Calculated properties

We ran r2SCAN+rVV10 on Ba6BiAs2Cl3 (space group C2/m) and found that its average volume per atom is 37.3 A^3/atom. When Ba5Mn5O14 (space group Ama2) is calculated with r2SCAN+U, the average volume per atom is 13.8 A^3/atom. We ran DFT-r2SCAN on Ca3LaS4 (space group Cmmm) and found that its average volume per atom is 23.7 A^3/atom. When K3Ca2PtO6 (space group C2/m) is calculated with DFT-r2SCAN, the average volume per atom is 14.7 A^3/atom. When Hf3Pd4As4 (space group Pm) is calculated with DFT-r2SCAN, the average volume per atom is 17.9 A^3/atom. When FeRhCu (space group I4mm) is calculated with DFT-r2SCAN, the average volume per atom is 12.7 A^3/atom. We ran DFT-r2SCAN on PbHfV2O8 (space group P-3m1) and found that its average volume per atom is 15.7 A^3/atom. When SrRhIrGe2 (space group I-4m2) is calculated with DFT-r2SCAN, the average volume per atom is 19.1 A^3/atom. We ran DFT-r2SCAN on Zr2CoNiSb2 (space group I-42d) and found that its average volume per atom is 18.8 A^3/atom. We ran r2SCAN+rVV10 on Fr5IBr4 (space group Immm) and found that its average volume per atom is 51.9 A^3/atom. We ran r2SCAN+rVV10 on CaSn2S5 (space group P-1) and found that its average volume per atom is 24.2 A^3/atom. We ran DFT-r2SCAN on Ca4Au3Al (space group Pmm2) and found that its average volume per atom is 25.9 A^3/atom.